amorphous 28.3Al2O3·55.3GeO2·13.2SiO2·3.3Ga2O3; r2SCAN+rVV10 (remark: a learned potential made the glass); mean Born charge (Al) 2.79 e; mean Born charge (Ga) 2.92 e; mean Born charge (Ge) 3.30 e; mean Born charge (O) -1.74 e; mean Born charge (Si) 3.24 e
amorphous La52Hf48 oxide; r2SCAN+rVV10 (remark: a learned potential made the glass); mean Born charge (Hf) 4.78 e; mean Born charge (La) 4.15 e; mean Born charge (O) -2.57 e
a-Si0.66Al0.26Ba0.08O1.01N0.52; r2SCAN+rVV10 (remark: a learned potential made the glass); mean Born charge (Al) 2.69 e; mean Born charge (Ba) 2.69 e; mean Born charge (N) -2.16 e; mean Born charge (O) -1.84 e; mean Born charge (Si) 3.13 e
a-As13Sb34Se53; r2SCAN+rVV10 (remark: a learned potential made the glass); mean Born charge (As) 0.51 e; mean Born charge (Sb) 2.90 e; mean Born charge (Se) -1.98 e
amorphous Zn80In20 oxide; r2SCAN+rVV10 (remark: a learned potential made the glass); mean Born charge (In) 3.15 e; mean Born charge (O) -2.10 e; mean Born charge (Zn) 2.09 e
a-Ge35S65; r2SCAN+rVV10 (remark: a learned potential made the glass); mean Born charge (Ge) 2.50 e; mean Born charge (S) -1.35 e
amorphous Si93Sr7 oxynitride with 67% N; r2SCAN+rVV10 (remark: a learned potential made the glass); mean Born charge (N) -2.33 e; mean Born charge (O) -1.98 e; mean Born charge (Si) 3.25 e; mean Born charge (Sr) 2.54 e
a-Ge24As41Te27Se8; r2SCAN+rVV10 (remark: a learned potential made the glass); mean Born charge (As) 0.01 e; mean Born charge (Ge) 1.87 e; mean Born charge (Se) -1.84 e; mean Born charge (Te) -1.13 e
amorphous 51.6In2O3·38.7SnO2·9.7Ga2O3; r2SCAN+rVV10 (remark: a learned potential made the glass); mean Born charge (Ga) 2.94 e; mean Born charge (In) 3.30 e; mean Born charge (O) -2.11 e; mean Born charge (Sn) 4.01 e
amorphous Sb18Ge17Te65; r2SCAN+rVV10 (remark: a learned potential made the glass); mean Born charge (Ge) 2.16 e; mean Born charge (Sb) 3.58 e; mean Born charge (Te) -1.56 e
amorphous 68.4TiO2·31.6La2O3; r2SCAN+rVV10 (remark: a learned potential made the glass); mean Born charge (La) 4.31 e; mean Born charge (O) -2.54 e; mean Born charge (Ti) 4.60 e
amorphous Al77Si23 oxynitride with 50% N; r2SCAN+rVV10 (remark: a learned potential made the glass); mean Born charge (Al) 2.74 e; mean Born charge (N) -2.33 e; mean Born charge (O) -2.03 e; mean Born charge (Si) 3.08 e
a-Ge18As32Se31S19; r2SCAN+rVV10 (remark: a learned potential made the glass); mean Born charge (As) 0.70 e; mean Born charge (Ge) 2.44 e; mean Born charge (S) -1.50 e; mean Born charge (Se) -1.24 e
amorphous B35Si33Al32 oxynitride with 38% N; r2SCAN+rVV10 (remark: a learned potential made the glass); mean Born charge (Al) 2.76 e; mean Born charge (B) 2.03 e; mean Born charge (N) -2.05 e; mean Born charge (O) -1.79 e; mean Born charge (Si) 3.20 e
amorphous 66.2SiO2·25Al2O3·8.8ZrO2; r2SCAN+rVV10 (remark: a learned potential made the glass); mean Born charge (Al) 2.76 e; mean Born charge (O) -1.72 e; mean Born charge (Si) 3.19 e; mean Born charge (Zr) 4.19 e
amorphous 54.2SiO2·32.8BaO·13Nb2O5; r2SCAN+rVV10 (remark: a learned potential made the glass); mean Born charge (Ba) 2.74 e; mean Born charge (Nb) 4.76 e; mean Born charge (O) -1.91 e; mean Born charge (Si) 3.29 e
amorphous 58.7Ta2O5·24.8Nb2O5·16.5SiO2; r2SCAN+rVV10 (remark: a learned potential made the glass); mean Born charge (Nb) 5.98 e; mean Born charge (O) -2.46 e; mean Born charge (Si) 4.25 e; mean Born charge (Ta) 6.33 e
a-Hf0.51La0.29Sc0.2O0.702N0.702; r2SCAN+rVV10 (remark: a learned potential made the glass); mean Born charge (Hf) 4.46 e; mean Born charge (La) 4.25 e; mean Born charge (N) -3.32 e; mean Born charge (O) -2.74 e; mean Born charge (Sc) 3.64 e
amorphous 71.8SnO2·10.6Ga2O3·7.1In2O3·10.6ZnO; r2SCAN+rVV10 (remark: a learned potential made the glass); mean Born charge (Ga) 3.11 e; mean Born charge (In) 3.38 e; mean Born charge (O) -2.07 e; mean Born charge (Sn) 4.07 e; mean Born charge (Zn) 2.25 e
amorphous Al54Hf46 oxynitride with 31% N; r2SCAN+rVV10 (remark: a learned potential made the glass); mean Born charge (Al) 2.86 e; mean Born charge (Hf) 4.62 e; mean Born charge (N) -2.77 e; mean Born charge (O) -2.30 e
a-Hf0.77Si0.23O1.24N0.507; r2SCAN+rVV10 (remark: a learned potential made the glass); mean Born charge (Hf) 4.85 e; mean Born charge (N) -2.92 e; mean Born charge (O) -2.47 e; mean Born charge (Si) 3.50 e
amorphous Ta89Y11 oxide; r2SCAN+rVV10 (remark: a learned potential made the glass); mean Born charge (O) -2.48 e; mean Born charge (Ta) 6.15 e; mean Born charge (Y) 4.18 e
amorphous 56.6SiO2·25.8Al2O3·17.6ZrO2; r2SCAN+rVV10 (remark: a learned potential made the glass); mean Born charge (Al) 2.79 e; mean Born charge (O) -1.80 e; mean Born charge (Si) 3.25 e; mean Born charge (Zr) 4.49 e
amorphous 82.3SnO2·13.5WO3·4.2Ga2O3; r2SCAN+rVV10 (remark: a learned potential made the glass); mean Born charge (Ga) 3.21 e; mean Born charge (O) -2.04 e; mean Born charge (Sn) 4.17 e; mean Born charge (W) 5.53 e